At the r2SCAN level, the (010) surface of ordered MoSi$_{1.5}$Ge$_{0.5}$ (No. 38) (d$_{slab}$ = 4.6 Å) shows a calculated band gap E$_g$ of 0.00 eV.
At the HSE06 level, the (010) surface of Pd4Cu3In2 (C2/m) (8.1 Å film) shows a calculated band gap E$_g$ of 0.00 eV.
According to WC, a (010) film of Nb3Pd (about 9 Å thick ({110} on the underlying cubic axes), with Zr for the outermost Nb) has a calculated band gap E$_g$ of 0.00 eV.
At the HSE06 level, Pt5In3 (Pbam) shows a calculated band gap E$_g$ of 0.00 eV.
At the PBEsol level, the (11$\bar{2}$0) surface of Ti$_2$Co$_3$Al$_2$ (No. 160) (d$_{slab}$ = 6.9 Å) shows a calculated band gap E$_g$ of 0.00 eV.
At the HSE06 level, a thin film exposing the (110) face of CdSiSb$_2$ (roughly 9 angstroms thick, using the ordered phase's crystallographic axes, outermost antimony atoms replaced by arsenic) shows a calculated band gap E$_g$ of 0.92 eV.
According to GW (G₀W₀@HSE06), NaLiCO3 (P63/mmc) has a calculated band gap E$_g$ of 6.20 eV.
At the sX-LDA level, the (110) surface of MgCd$_2$Te$_3$ (No. 36) (d$_{slab}$ = 13.5 Å) shows a calculated band gap E$_g$ of 2.15 eV.
At the HSE06 level, the (10-10) surface of Ni3Au2CuSn6 (P-3m1) (10.6 Å film) shows a calculated band gap E$_g$ of 0.00 eV.
At the B3LYP level, SrTe$_3$ (No. 113) shows a calculated band gap E$_g$ of 1.73 eV.
At the HSE12+SOC level, a thin film exposing the (001) face of AuAg$_4$ (slab thickness ca. 10 Å, Miller indices {100} in the underlying cubic lattice, Pd substitution at the outermost Ag positions) shows a calculated band gap E$_g$ of 0.00 eV.
At the HSE06 level, the (110) surface of Mg$_4$Rh$_5$Ge (No. 123) (d$_{slab}$ = 8.6 Å) shows a calculated band gap E$_g$ of 0.00 eV.